- gaseous Sn(hmds), name: (bis(trimethylsilyl)amido)tin: G0W0@ωB97X-D3(BJ)//ωB97X-D3(BJ) (remark: not checked against measurements) BE of occupied level 7 (levels counted from the highest, degeneracies grouped) 11.5 eV, BE of occupied level 8 (levels counted from the highest, degeneracies grouped) 11.7 eV, BE of occupied level 9 (levels counted from the highest, degeneracies grouped) 13.4 eV, BE of occupied level 10 (levels counted from the highest, degeneracies grouped) 13.8 eV, BE of occupied level 11 (levels counted from the highest, degeneracies grouped) 14.2 eV, BE of occupied level 12 (levels counted from the highest, degeneracies grouped) 14.5 eV
- indium phosphide InP, H_i–Si_In pair, charge 0, atom: Si with 1 H at 1.53 Å and 4 P at 2.30 to 2.82 Å, part of the defect: r2SCAN ΔSCF (remark: such values missed their lab check; one k-point can split like atoms by about 0.3 eV; the frozen core may make Si's shifts 10 to 20% too large) Si 2p core-level binding energy shift relative to substitutional Si on the In site in charge state +1 -0.71 eV, Si 2p initial-state CLS vs. Si_In (q = +1) -0.75 eV, final-state contribution to the Si 2p core-level shift relative to Si on the In site in charge state +1 0.04 eV
- dissociation of adsorbed Al(CH3)2Cl into adsorbed Al(CH3)2 and Cl on PF3-precovered Al/Rh-terminated RhAl(110) (3.0 PF3/nm²), in-plane cell area 1.01 nm²: RPBE//rev-vdW-DF2 (remark: the saddle has no imaginary mode on a rigid slab; the reactant is unbound in this method, so this means little) reaction barrier measured from the adsorbed reactant 0.13 eV
- polar o-ZrO2 with 6.25% of the cations replaced by Er and 1.56% of the O sites left vacant as compensation, (111) thin film, 0% epitaxial strain, one Zr30Er2O63 SQS supercell, lowest unconstrained path found for ferroelectric switching of 32 f.u.: HSE06 on r2SCAN+rVV10 geometries (remark: 4f levels left out) calculated energy gap (at the transition state) 5.26 eV